Simulation summary

Q: What does DFT-r2SCAN give for an O atom (bonded to 2 Ga and 1 Zn; 3.96 Å from the defect) at interstitial H (charge -1; as H on metal; nearest metals In at 1.8 Å, Ga at 2.1 Å, Ga at 2.6 Å, Ga at 2.8 Å and Ga at 2.8 Å) in a-InGaZnO₄ (cooling rate 3 K/ps) (remark: such values missed their lab check; a learned potential made the glass; usually not the lowest form at this charge; includes a lasting rearrangement of the glass)?
A: The ¹⁷O quadrupole coupling constant (C_Q) is 4.59 MHz and the asymmetry parameter of the nuclear quadrupole interaction is 0.22.